DFT results

formula; system; theory; remark; result
bare α-Al2O3(0001); "surface O atom (bonded to 3 Al, and to N of the adsorbate; 0.2 Å below the adsorbate-free surface's top heavy atom) beside intact adsorbed NH, coverage 0.73 per nm²"; PBEsol ΔSCF on r²SCAN+rVV10 geometries; -; "EB(O 1s) (adsorbate-free surface E_vac = 0, calibrated to one experimental line) 537.41 eV; O 1s BE shift from the substrate signal 1.95 eV"
OH-terminated α-cristobalite SiO2(101) bearing 4.9 single Si–OH groups per square nanometer; "surface O atom (bonded to Si, and to Ga of the adsorbate; accepting an H bond from O; 0.4 Å below the adsorbate-free surface's top heavy atom) beside the adsorbed product of the step O-GaEt2* + O3 → O-GaEt(CH2CH2-OOOH)* (earlier: GaEt3 binds at O-H and loses Et as C2H6), coverage 0.61 per nm²"; HSE06 ΔSCF on r²SCAN+rVV10 geometries; "its lab check passed, but had no case like this; the product may have lower forms"; "EB(O 1s) (adsorbate-free surface E_vac = 0, calibrated to one experimental line) 536.55 eV; O 1s BE shift from the substrate signal -1.40 eV"
bare monoclinic HfO2(-111); "surface O atom (bonded to 2 Hf, and to Co of the adsorbate; 0.1 Å above the adsorbate-free surface's top heavy atom) beside reacted dicobalt hexacarbonyl tert-butylacetylene (rearranged), coverage 0.76 per nm²"; r²SCAN ΔSCF on r²SCAN+rVV10 geometries; "its lab check passed, but had no case like this; other products may be lower; less sure, as electrons probably drifted into a level that the hole pulls down"; "EB(O 1s) (adsorbate-free surface E_vac = 0, calibrated to one experimental line) 534.90 eV; O 1s BE shift from the substrate signal -0.58 eV; final-state relaxation term in BE(O 1s) − BE(substrate O 1s) -0.20 eV"